Computed values

HSE06 hybrid DFT gives RaSrTa2O7 (space group Immm, orthorhombic) an E_form of -3.12 eV/atom.

r2SCAN meta-GGA gives Hf3HgB4Bi (space group P3m1, trigonal) an E_form of -0.69 eV/atom.

DFT (PBEsol) predicts that ScPdSn (space group F-43m) has an E_form of -0.84 eV/atom.

r2SCAN meta-GGA gives La2ZrV2N6 (space group I4/mmm, tetragonal) an E_form of -1.51 eV/atom.

r2SCAN meta-GGA predicts that Hf18C14Bi6NI (space group P31m, trigonal) has an E_form of -0.95 eV/atom.

r2SCAN meta-GGA predicts that PdAu9Ta12N10 (space group Pmm2) has an E_form of -0.84 eV/atom.

HSE06+D3 gives Sb2Te3 (space group Pnma, orthorhombic) an E_form of -0.09 eV/atom. Measurements on Sb2Te3 (rhombohedral, R-3m) find a formation enthalpy of -0.117 eV/atom (298 K).

r2SCAN meta-GGA gives Ta2Co2AlGe (space group P-4m2, tetragonal) an E_form of -0.29 eV/atom.

vdW-DF3-opt2 predicts that SiSeS (space group P21/c) has an E_form of -0.52 eV/atom.

r2SCAN meta-GGA gives MgZnZrSiN4 (space group Pc, monoclinic) an E_form of -1.19 eV/atom.

r2SCAN meta-GGA gives La17ScZn17GeSi18 (space group Pmm2, orthorhombic) an E_form of -0.71 eV/atom.

r2SCAN meta-GGA gives Sc3HfN (space group R-3m, rhombohedral) an E_form of -0.86 eV/atom.

r2SCAN meta-GGA predicts that Hf11Au6N6 (space group Pmmn) has an E_form of -1.26 eV/atom.

r2SCAN+rVV10 predicts that Ca3Pr4C2Br10 (space group C2/m, monoclinic) has an E_form of -1.71 eV/atom.

r2SCAN+U gives Fe2RhO3(BO3) (space group Pm) an E_form of -1.73 eV/atom.

r2SCAN meta-GGA predicts that Li3Zn4SbS8 (space group P-4, tetragonal) has an E_form of -0.94 eV/atom.

r2SCAN meta-GGA predicts that LaV2CP2 (space group P4/mmm) has an E_form of -0.90 eV/atom.

r2SCAN meta-GGA gives TiW2C3 (space group P63/mmc) an E_form of -0.47 eV/atom.

r2SCAN meta-GGA predicts that MnFeSi2 (space group Fm-3m, cubic) has an E_form of -0.20 eV/atom.

r2SCAN meta-GGA predicts that ordered Mg0.8Cd0.2O (space group C2/m, monoclinic) has an E_form of -2.59 eV/atom.

r2SCAN+rVV10 predicts that K3BiTe3 (space group P2_13, cubic) has an E_form of -0.95 eV/atom.

r2SCAN meta-GGA gives Ag2Hg2SiSe3S2 (space group C2, monoclinic) an E_form of -0.34 eV/atom.

r2SCAN meta-GGA gives Cu3Nb4O12 (space group Im-3, cubic) an E_form of -2.27 eV/atom.

r2SCAN meta-GGA predicts that Th3MnSi5 (space group Fdd2, orthorhombic) has an E_form of -0.64 eV/atom.

r2SCAN meta-GGA predicts that NaTi2W2N5 (space group R-3m, rhombohedral) has an E_form of -1.14 eV/atom.

r2SCAN meta-GGA predicts that Ca2Hf2Al6C7 (space group P-3m1, trigonal) has an E_form of -0.44 eV/atom.

r2SCAN+rVV10 gives ordered W0.5Mo0.5S2 (space group P-6m2, hexagonal) an E_form of -0.96 eV/atom.

r2SCAN meta-GGA predicts that Li2CuGa4 (space group P4/mmm, tetragonal) has an E_form of -0.17 eV/atom.

r2SCAN meta-GGA predicts that ordered Hf0.5Ti0.5Au (space group P4mm, tetragonal) has an E_form of -0.52 eV/atom.

r2SCAN meta-GGA gives ScVCo2Bi2 (space group I-42d, tetragonal) an E_form of -0.15 eV/atom.

r2SCAN meta-GGA predicts that BeCN2 (space group P6_3cm, hexagonal) has an E_form of -0.60 eV/atom.

r2SCAN+rVV10 gives BaPd3O7 (space group R-3, rhombohedral) an E_form of -1.01 eV/atom.